DFT results

three-step thermal ALD of Mo on the Mo(110) surface with sequential MoI4, NH3 and H2 exposures, doses: 10 Pa for 2 s then 100 Pa for 10 s then 100 Pa for 10 s, with 5 s purges by a mean-field microkinetic model on rev-vdW-DF2 (worse than guessing on published processes) (remark: this model missed its lab check; by-products leave only because the model's crowding weakens their binding; unlimited, CVD-like growth from an endless supply of gas, with solid Mo2N favoured; the outcome rests on a by-product's vapour pressure, which is very unsure) -> net Mo growth per cycle (400 °C) 85 atoms/nm²